With DFT (r2SCAN), we obtain for Re2NiIr2 (I4/mmm) a bulk elastic modulus of 320 GPa. With DFT (r2SCAN), we obtain for NiWN2 (P63/mmc) a bulk elastic modulus of 300 GPa. Calculations on La3Ir4Si4 (Immm) with DFT (PBE) yield a bulk elastic modulus of 137 GPa. Calculations on B2 VRu (Pm-3m) with DFT (r2SCAN) yield a bulk elastic modulus of 250 GPa. With DFT (PBE), we obtain for lanthanum metaborate (R3) a bulk elastic modulus of 155 GPa. Calculations on lanthanum monogermanide (Cmcm) with DFT (r2SCAN) yield a bulk elastic modulus of 65 GPa. Calculations on Tm2Ag5In (I41/amd) (non-spin-polarized) with DFT (PBE) yield a bulk elastic modulus of 79 GPa. Calculations on NiCu6Sn2 (P3m1) with DFT (r2SCAN) yield a bulk elastic modulus of 140 GPa. With DFT (r2SCAN), we obtain for Eu2ScP2Cl (P-3m1) a bulk elastic modulus of 52 GPa. Calculations on Fe2Sc3Al3O12 (Ia-3d) with r2SCAN+U yield a bulk elastic modulus of 186 GPa. Calculations on MgZrPd2 (Fm-3m) with DFT (r2SCAN) yield a bulk elastic modulus of 133 GPa. Calculations on LaRhIn (P-62m) with DFT (r2SCAN) yield a bulk elastic modulus of 91 GPa. With DFT (r2SCAN), we obtain for L12 Pt3In (Pm-3m) a bulk elastic modulus of 220 GPa. With r2SCAN+U, we obtain for Co4O3(PO4)2 (P-1) a bulk elastic modulus of 150 GPa. With DFT (r2SCAN), we obtain for M'-lutetium tantalate (P2/c) a bulk elastic modulus of 135 GPa. Calculations on Li2VIO7 (P-1) with r2SCAN+U yield a bulk elastic modulus of 70 GPa. With DFT (r2SCAN), we obtain for NiSc4BN4 (P4/nmm) a bulk elastic modulus of 214 GPa. With DFT (r2SCAN), we obtain for CaSnSiO5 (P-1) a bulk elastic modulus of 124 GPa. Calculations on BaBr6 (C2/c) with DFT (r2SCAN) yield a bulk elastic modulus of 12 GPa. Calculations on LaPtB (I41md) with DFT (r2SCAN) yield a bulk elastic modulus of 123 GPa. With r2SCAN+rVV10, we obtain for Zr3Be4As (R-3m) a bulk elastic modulus of 127 GPa. With DFT (r2SCAN), we obtain for MgPdPtCu (P4/nmm) a bulk elastic modulus of 152 GPa. With r2SCAN+rVV10, we obtain for Ga2Si4O11 (P-1) a bulk elastic modulus of 68 GPa. With DFT (r2SCAN), we obtain for Ba5In4Te4S7 (Imm2) a bulk elastic modulus of 34 GPa.